Simulation summary

| Crystal | System | Method | Remark | Energy to release F to an interstitial site 5.4 Å into amorphous InGa3Zn2O8, Fermi level at the VBM of amorphous InGa3Zn2O8 [eV] |
|---|---|---|---|---|
| an O vacancy with added F near the interface of amorphous HfO2 on amorphous InGa3Zn2O8 | 6.3 Å into the amorphous InGa3Zn2O8 from interface 1 | r2SCAN meta-GGA | one site in one model; a nearby site is lower; a lower state of another sort isn't counted; a lower structure may be missing; includes a wider rearrangement of the stack; not checked against measurements | 3.06 |